Computed values

1. KHSe₃ (P1̄, No. 2), (001) slab, 6.3 Å thick: r²SCAN ionization potential (IP) 5.17 eV